Simulation summary

Compound & Space group & System & Theory & Lowest optical phonon frequency at Γ (imaginary shown as negative) [cm-1] \\
\hline
Zn2GeO4 & Imma & on the lattice of Zn2ZrO4 & r2SCAN meta-GGA & -34.69 \\